First-principles data

We ran PBE+D3(BJ) on GaSbSe2Te (Cm) (-1% (100) biaxial strain) and found that its electronic density of states near the Fermi level (within about 0.2 eV) is 0.196 states/eV per atom, its strain energy is 1.525 meV per atom and its direction-averaged in-plane stress σ_ip (positive for tension) is -0.855 GPa. We ran r²SCAN on Bi5SbAs6 (Cm) and found that its volume per atom is 29 A^3/atom. We ran GFN1-xTB (tight binding) on ordered Si0.5Ge0.5 (Cm) and found that its volume per atom is 23 A^3/atom. When GeHfN4Si (Cm) is calculated with mBJ, the computed band-gap energy is 1.5 eV. When AgIrPt2 (C2/m) is calculated with PW91, the volume per atom is 16 A^3/atom. We ran PBE on Sc4YN5 (C2/m) and found that its density is 4.613 g cm⁻³, its average distance from each atom to its closest neighbor is 2.240 Å, its lattice constant a is 10.79 Å, its lattice parameter b is 3.253 Å, its lattice constant c is 7.981 Å and its β angle of the conventional unit cell is 119.5 deg. We ran PBE+D3(BJ) on ordered SnS1.4Se0.6 (P3m1) and found that its density is 4.983 g cm⁻³, its average distance from each atom to its closest neighbor is 2.624 Å, its lattice constant a is 3.720 Å, its lattice constant c is 29.34 Å and its mean bond length between the Sn site and its 6 nearest neighbours is 2.628 Å. When ordered HgS0.5Te0.5 (P3m1) (-1% (0001) biaxial strain) is calculated with r²SCAN, the volume per atom is 30 A^3/atom. When ordered In0.5Ga0.5As (R3m) (with the lattice vectors of InGaSb2) is calculated with PBE, the lowest zone-center optical phonon frequency (negative if imaginary) is 55.52 cm⁻¹. When ordered Ga0.25Sc0.75N (P-43m) is calculated with SevenNet-l3i5 (machine-learned potential), the volume per atom is 14 A^3/atom. When an isolated sheet of S2Se2SnTi (isotropic in-plane strain of -1%) is calculated with LDA, the average distance from each atom to its closest neighbor is 2.472 Å, the thickness between the outermost atoms is 3.190 Å, the shortest center-to-vertex distance in the Se coordination polyhedron is 2.536 Å and the maximum first-shell Se–neighbour separation r_max is 2.694 Å. When As2SnZn (P-4m2) (with the lattice vectors of ZnSnP2) is calculated with PBE (remark: without LO-TO splitting), the highest phonon wavenumber at q = 0 (without LO–TO splitting) is 273 cm⁻¹. When AlAsAuCl (P3m1) is calculated with rev-vdW-DF2, the ΔE_f is -0.1 eV per atom. We ran PBEsol on InPPt2 (Pmn21) and found that its maximum first-shell P–neighbour separation r_max is 2.679 Å. When MgY4ScOs2 (R-3m) is calculated with PBE, the volume per atom is 22 A^3/atom. When CMoSiW (P3m1) is calculated with PBE, the ΔE_f is -0.1 eV per atom.